DFT results

LDA run on KNa2BiBr6 (R3) (remark: without LO-TO splitting) finished: highest optical phonon frequency at Γ = 186 1/cm
rev-vdW-DF2 run on Ba2SrHf2O7 (I4/mmm) finished: calculated band-gap energy = 3.70 eV